Simulation summary

Compound	Space group	Case	Theory	Remark	Result
orthorhombic Au5 In2 Pd1	Pbam, No. 55	Sn_In, 1 in 8	PBEsol	-	DOS within ~0.4 eV of EF 0.369 states/eV per atom
A15 trimolybdenum silicide	Pm-3n, No. 223	Rh_Mo, 1 in 24	WC	-	DOS within ~0.4 eV of EF 0.547 states/eV per atom
tetragonal Ca2 Ge4 Pt3 Zr1	P-4m2, No. 115	neutral V_Pt (8-fold site), 30-atom cell	r²SCAN+SOC	-	DOS within ~0.4 eV of EF 0.444 states/eV per atom
Ti3AlCN MAX phase	P-3m1, No. 164	neutral V_N, 48-atom cell	r2SCAN	-	DOS within ~0.4 eV of EF 0.412 states/eV per atom
tetragonal Ni8 Pb1 Sn3 Yb4	P4/mmm, No. 123	-	TPSS	doubtful	DOS within ~0.4 eV of EF 0.629 states/eV per atom
orthorhombic Nb1 Sn1 Ti2	Ama2, No. 40	neutral Sn_Ti (site 2 of 2), 32-atom cell	optB88-vdW	-	DOS within ~0.4 eV of EF 1.204 states/eV per atom
monoclinic As3 Nb5 P5 Ta3	Cm, No. 8	neutral V_Nb (next to 4 As and 2 P), 32-atom cell	HISS	-	DOS within ~0.4 eV of EF 0.282 states/eV per atom
monoclinic As1 Sc3 Te2	C2/c, No. 15	-	PBEsol	-	DOS within ~0.4 eV of EF 0.540 states/eV per atom
tetragonal Sb1 Ta2 Ti1	P42/mmc, No. 131	-	r2SCAN	-	DOS within ~0.4 eV of EF 0.954 states/eV per atom
Mo4AlS8	F-43m	-	r2SCAN	-	DOS within ~0.4 eV of EF 0.433 states/eV per atom; spin polarisation near the Fermi level -28.23 %; maximum spin magnetic moment on a single atom 0.222 μB
cubic Mg1 Rh1 Ru1 Si1	F-43m, No. 216	Ge_Si, 1 in 8	r²SCAN-L	-	DOS within ~0.4 eV of EF 0.361 states/eV per atom
tetragonal Mn1 Ni5 Sb1	P4/mmm, No. 123	Fe_Mn, 1 in 4	PBEsol	-	DOS within ~0.4 eV of EF 0.872 states/eV per atom; spin polarisation near the Fermi level 11.53 %; total spin moment per cell 18.08 μB; maximum spin magnetic moment on a single atom 3.199 μB